We ran PBE0-D3(BJ)//ωB97X-D3(BJ) on the gas-phase dissociative ionization e⁻ + GaMe(iBu) → Ga(iBu)⁺ + CH3 + 2 e⁻ (remark: not checked against measurements) and found that its 0 K thermochemical limit for the reaction is 8.58 eV.
When the gas-phase dissociative electron attachment e⁻ + SiMe(OEt)2 → SiMe(OEt)⁻ + OEt is calculated with B2GP-PLYP-D3(BJ)//ωB97X-D3(BJ) (remark: not checked against measurements; a structure keeps a stray imaginary mode), the 0 K thermochemical limit for the reaction is 3.33 eV.
We ran r2SCAN-D4//ωB97X-D3(BJ) on the gas-phase dissociative electron attachment e⁻ + GaHEt2 → GaHEt⁻ + C2H5 (remark: not checked against measurements) and found that its 0 K thermochemical limit for the reaction is 1.73 eV.
We ran PBE0-D3(BJ)//ωB97X-D3(BJ) on the gas-phase dissociative ionization e⁻ + GeMe3I → GeMe3⁺ + I + 2 e⁻ (remark: not checked against measurements) and found that its 0 K thermochemical limit for the reaction is 9.47 eV.